First-principles data

According to TASK, a substitutional silicon impurity at the arsenic site (Si(As)) (next to 6 Zr) in HfZrSbAs (P-3m1) (1/8 substitution) has a density of states within about 0.4 eV of the Fermi level of 0.301 states/eV per atom.
According to SG4, a neutral Se vacancy in Pd7AgSe2 (I4/mmm) (30-atom cell) (remark: doubtful: the average over energy may be far from the value at the Fermi level itself, and can even change the other way) has a density of states within about 0.4 eV of the Fermi level of 0.668 states/eV per atom.
At the HSEsol level, a substitutional chlorine impurity at the oxygen site (Cl(O)) (next to 1 Ir and 1 W) in NbWIrO9 (P3) (1/27 substitution) (remark: doubtful: the cell isn't fully relaxed) shows a density of states within about 0.4 eV of the Fermi level of 0.143 states/eV per atom.
At the rVV10 level, a substitutional chromium impurity at the vanadium site (Cr(V)) in WVS4 (P-3m1) (1/6 substitution) shows a density of states within about 0.4 eV of the Fermi level of 0.267 states/eV per atom, a spin polarisation near the Fermi level of -38.57 %, a net spin moment of the cell of 4.408 μB and a largest spin moment on one atom of 1.376 μB.
According to BEEF-vdW, a neutral vacancy on the nickel sublattice (V(Ni)) in Co2NiAl3 (P3m1) (54-atom simulation cell) has a density of states within about 0.4 eV of the Fermi level of 0.679 states/eV per atom, a spin polarisation near the Fermi level of -41.96 %, a net spin moment of the cell of 22.79 μB and a largest spin moment on one atom of 1.457 μB.
According to HSE06, a substitutional tungsten impurity at the zirconium site (W(Zr)) (15-fold site) in Zr3AlN (Cmcm) (1/18 substitution) has a density of states within about 0.4 eV of the Fermi level of 0.375 states/eV per atom.
According to r2SCAN-L, a substitutional nitrogen impurity at the sulfur site (N(S)) in Zr2AgS4 (Fd-3m) (1/32 substitution) has a density of states within about 0.4 eV of the Fermi level of 0.394 states/eV per atom.
According to PBEsol, a substitutional nickel impurity at the gold site (Ni(Au)) (site 2 of 2) in MoPd12Au3 (P4/mmm) (1/6 substitution) has a density of states within about 0.4 eV of the Fermi level of 1.185 states/eV per atom, a spin polarisation near the Fermi level of -8.21 % and a largest spin moment on one atom of 0.756 μB.
According to LAK, Sr2IrAuIn4 (Amm2) has a density of states within about 0.4 eV of the Fermi level of 0.440 states/eV per atom.
According to r²SCAN, neutral antisite zirconium on the hafnium sublattice (Zr(Hf)) (site 1 of 2) in Hf2Zr2TiN5 (I4mm) (50-atom simulation cell) has a density of states within about 0.4 eV of the Fermi level of 0.354 states/eV per atom.
According to HISS, Pd substituting for Ru in YRuIrSi2 (I-4m2) (11.1% Pd) has a density of states within about 0.4 eV of the Fermi level of 0.253 states/eV per atom.
According to GAM, Nb substituting for Hf (14-fold site) in Hf5Fe2Au (I4/mcm) (1 in 20) has a density of states within about 0.4 eV of the Fermi level of 0.992 states/eV per atom.
According to PBEsol, ZrTa7C4 (P3m1) has a density of states within about 0.4 eV of the Fermi level of 0.448 states/eV per atom and a highest zone-centre vibration of the computed cell of 677.7 cm⁻¹.
At the PBEsol level, a neutral gallium self-interstitial (Ga(i)) in Ca2AuGa (Fm-3m) (32-atom simulation cell) shows a density of states within about 0.4 eV of the Fermi level of 0.554 states/eV per atom.
According to PBEsol, NbVFe2 (P4/mmm) (remark: doubtful: it relaxed to a cell whose proportions differ from the given one's by over 8%) has a density of states within about 0.4 eV of the Fermi level of 0.940 states/eV per atom, a spin polarisation near the Fermi level of -5.82 % and a largest spin moment on one atom of 0.232 μB.
According to r²SCAN, WCu6Ni (P4/mmm) (remark: doubtful) has a density of states within about 0.4 eV of the Fermi level of 0.883 states/eV per atom.
According to r²SCAN, neutral hydrogen at an interstitial site (H(i)) in FeBiO4 (Cmmm) (24-atom simulation cell) has a density of states within about 0.4 eV of the Fermi level of 0.099 states/eV per atom, a spin polarisation near the Fermi level of -66.60 %, a net spin moment of the cell of 19.2 μB and a largest spin moment on one atom of 4.024 μB.
According to r²SCAN, Y3AuAl3Si2 (P31m) has a density of states within about 0.4 eV of the Fermi level of 0.415 states/eV per atom.
According to r²SCAN, neutral antisite molybdenum on the nickel sublattice (Mo(Ni)) in MoNiAu2 (P4mm) (32-atom simulation cell) (remark: doubtful: the cells may differ in a second way, such as a distortion that only some of them made, so their differences needn't come from the stated change) has a density of states within about 0.4 eV of the Fermi level of 0.613 states/eV per atom.
According to PBEsol, a substitutional gold impurity at the silver site (Au(Ag)) in Hf2AgS4 (Fd-3m) (25% Au substitution) has a density of states within about 0.4 eV of the Fermi level of 0.360 states/eV per atom.
According to r2SCAN+rVV10, a substitutional cobalt impurity at the gold site (Co(Au)) in A15 Ta3Au (1/8 substitution) has a density of states within about 0.4 eV of the Fermi level of 1.048 states/eV per atom.
At the r²SCAN level, Mg4In4Sn (I4/mmm) shows a density of states within about 0.4 eV of the Fermi level of 0.376 states/eV per atom.
According to PBEsol, a neutral vacancy on the hafnium sublattice (V(Hf)) (next to 6 N) in Hf4BN3 (Pm-3m) (32-atom simulation cell) has a density of states within about 0.4 eV of the Fermi level of 0.203 states/eV per atom.
At the HSE06 level, neutral antisite calcium on the yttrium sublattice (Ca(Y)) in CaYPd6 (P-6m2) (48-atom simulation cell) shows a density of states within about 0.4 eV of the Fermi level of 0.292 states/eV per atom.